Computed values

Ni3IrGe2Si2 (Pm); r²SCAN+rVV10 (remark: doubtful: it includes the strain energy of another functional's geometry); formation enthalpy: -0.43 eV atom⁻¹
AlGaO3 (R3m), -3% axial strain in the [1-100] direction; PBE+D3(BJ); average volume per atom: 10.4 Å³ per atom
Pb2Ge5Si5 (P3m1), (0001) biaxial strain, ε = -1.6%; PBE; density of states within about 0.4 eV of the Fermi energy: 0.128 states/eV per atom
Zn2NaKF6 (Fm-3m), at a pressure of 12 GPa; PBE (remark: without LO-TO splitting); ω_max(Γ): 633 cm⁻¹
MoW3 (C2/m), atomic ordering with Immm symmetry; PBEsol; average volume per atom: 15.6 Å³ per atom
MnHgTe2 (P-3m1); HSEsol; highest spin moment of any atom: 3.734 Bohr magnetons
Sn2YRbO6 (I-42m); LDA; m_e*: 0.29 m0
K4Sb2O5 (Amm2), -2.4% uniaxial strain along [001]; PW91 (remark: doubtful: the gap is so narrow that the bands may be crossed or inverted); calculated direct gap E_g,dir: 0.037 eV